Calculated properties

Ga7P4Sb3 (Cm), As substituting for Sb (AsSb) (site 1 of 3), 1 in every 9 substituted by HSE06 => calculated widest gap near the Fermi level 0.278 eV, calculated gap between filled and empty levels 0.278 eV
Sn3Se4 (C2/m) by HSE06 => calculated band gap 0.00 eV
strontium oxide SrO, slab model of the (10-11) surface, approximately 15 Å thick, with Se on the outermost O sites by HSE06 => electron affinity 5.19 eV
SrFeCr2O8 (P-3), F substituting for O (1-fold site), 1 in 24 by r2SCAN => lattice constant a 5.439 Å, lattice constant c 6.738 Å, mean distance from the doped site to its nearest neighbour 1.821 Å, change in volume per atom 1.077 %
Ir-Rh compound Ir2Rh (I4/mmm) by MS0 => density of states within about 0.2 eV of the Fermi level 0.938 states/eV per atom, mean Fermi velocity 6.321 10⁵ m/s
BaMgAuGa2 (Imm2), (100) surface, 8.9 Å film by r2SCAN => density of states within about 0.2 eV of the Fermi level 0.679 states/eV per atom
Ir-Rh-Al compound Ir2RhAl8, slab model of the (001) surface, thickness ≈ 11 Å, indices referred to the ordered cell, Ti substituted for the outermost Al by HSEsol (remark: doubtful) => work function 4.61 eV
W-Co-Pt compound W2CoPt (I4/mmm), (100) slab, slab thickness = 3.8 Å by r2SCAN+rVV10 => density of states within about 0.2 eV of the Fermi level 0.989 states/eV per atom